First-principles data

We ran RPBE on rescaled r2SCAN geometries on a freestanding 2.15-nm-diameter nanowire oriented along the [110] direction of Ir (No. 225) (69 atoms in one repeat length) (remark: this method missed its lab check on elements' work functions) and found that its work function is 5.21 eV.

When bare Co(0001) following chlorine adsorption, 6.3 × 10¹⁴ cm⁻² Cl added (surface unit cell of 0.63 nm²) is calculated with rev-vdW-DF2//r2SCAN+rVV10 (remark: r2SCAN+rVV10 missed its lab check on level shifts), the work function is 5.29 eV and the change in work function from the unmodified surface is 0.06 eV.

We ran RPBE//r2SCAN+rVV10 on initially clean ZrN(100) after adsorption of 14.3 Cl atoms per nm² (surface unit cell of 0.84 nm²) (remark: a rebuilt layer, which a real surface needn't reach; its electronic state is in doubt; the slab may be too thin; this coverage is unstable against its neighbours, or a lower structure was missed) and found that its work function is 4.99 eV and its change in work function from the unmodified surface is 2.86 eV.

We ran rev-vdW-DF2 on an adlayer of CuCp on Al/Cu-terminated θ-CuAl2(101) (1.41 nm² cell) (remark: at best metastable in rev-vdW-DF2; lies above a mixture of thinner and denser layers in rev-vdW-DF2) and found that its φ (coverage 2.1 nm⁻²) is 4.12 eV and its average net Bader charge on each adsorbate at 2.1 nm^-2 is -1.34 e.